DFT results

DFT-PBEsol predicts that a Cu_Ir center in IrCa6Sr2 [Fm-3m, No. 225] (1 of 4 replaced) (remark: doubtful) has a substitutional energy of 1.1 eV. DFT-PBEsol gives W substituting for Mo (site 2 of 2) in K2Mo3As3 [P-6m2] (1 in 12) a substitutional energy of 0.3 eV. DFT-PBEsol gives a Sn_Ti center in TiZr5N6 [P-3m1, No. 164] (1 of 4 replaced) a substitutional energy of 6.2 eV. optB88-vdW gives an In_Bi center in a sheet of BiPd5Se2 (1 of 4 replaced) (remark: doubtful: it includes the strain energy of another functional's geometry) a substitutional energy of -1.5 eV. r²SCAN+D3(BJ) gives Au substituting for Cd (site 2 of 2) in AcCd2BiO6 [R3] (1 in 6) a substitutional energy of 3.4 eV. DFT-PBEsol predicts that Co substituting for Ga in Ga2S2Te [I41md] (1 in 16) has a substitutional energy of 2.1 eV. DFT-PBEsol gives a Hf_Nb center in D022 Pd3Nb [I4/mmm, No. 139] (1 of 9 replaced) a substitutional energy of -1.5 eV. DFT-HSE06 predicts that Sr substituting for La in Ca2LaAl9 [R-3m] (1 in 4) has a substitutional energy of 1.1 eV. optB86b-vdW predicts that a Te_S center (site 2 of 6) in Cd5MgS6 [P3m1, No. 156] (1 of 18 replaced) (remark: doubtful: it includes the strain energy of another functional's geometry) has a substitutional energy of 0.9 eV. DFT-HSE06 predicts that a Hf_Sc center in PtRh2Sc [P4/mmm, No. 123] (1 of 8 replaced) (remark: doubtful: it includes the strain energy of another functional's geometry) has a substitutional energy of -0.5 eV. DFT (LDA) gives an Au_Cu center (4-fold site) in Cu3AgSr2As4 [C222, No. 21] (1 of 9 replaced) (remark: doubtful: it includes the strain energy of another functional's geometry) a substitutional energy of -0.2 eV. DFT-PBEsol predicts that a Si_Pt center in L12-ordered PtFe3 (1 of 8 replaced) has a substitutional energy of -1.0 eV. DFT-PBEsol predicts that a vanadium-on-Cr substitution (site 2 of 2) in Cr4LaSe8 [R-3m, No. 166] (1 of 8 replaced) has a substitutional energy of -0.7 eV. PET-OMat-S (machine-learned potential) gives a Pb_Si center in alpha-Ti3C2Si (1 of 8 replaced) a substitutional energy of 1.3 eV. DFT-r2SCAN predicts that a Cr_Al center in rhombohedral AlBiO3 [R3c, No. 161] (1 of 8 replaced) has a substitutional energy of 2.2 eV. DFT (LDA) gives a Br_O center (site 1 of 3) in CrYO4F [C2/m, No. 12] (1 of 16 replaced) (remark: doubtful: it includes the strain energy of another functional's geometry) a substitutional energy of 2.3 eV. DFT-PBEsol gives a Mg_In center in InCuLa [P31m, No. 157] (1 of 9 replaced) a substitutional energy of 0.7 eV. DFT-r2SCAN predicts that a Fe_Ir center (next to 7 Ir and 5 Ti) in Ir2Ti [C2/m, No. 12] (1 of 24 replaced) has a substitutional energy of 1.1 eV. AM05 gives a Se_Si center in magnesium orthosilicate [P-3m1, No. 164] (1 of 6 replaced) (remark: doubtful: it includes the strain energy of another functional's geometry) a substitutional energy of 7.6 eV. r²SCAN+rVV10 predicts that Cd substituting for Mg in MgYAu2 [P63/mmc] (1 in 8) has a substitutional energy of 0.3 eV. DFT-r2SCAN predicts that Ga substituting for Ge (next to 4 Cu and 4 V) in ZrVCu2Ge4 [P4mm] (1 in 16) has a substitutional energy of -0.1 eV. optB86b-vdW gives a Ta_Y center (site 2 of 2) in h-yttrium indium oxide (1 of 6 replaced) (remark: doubtful: it includes the strain energy of another functional's geometry) a substitutional energy of 3.5 eV. HSE06+D3(BJ) gives a P_Te center (site 1 of 2) in Al2Te2BrI [Cm, No. 8] (1 of 12 replaced) (remark: doubtful: it includes the strain energy of another functional's geometry) a substitutional energy of 1.9 eV. DFT-HSE06 gives a Nb_Ta center in Ta2TiB4 [Immm, No. 71] (1 of 10 replaced) a substitutional energy of 0.0 eV.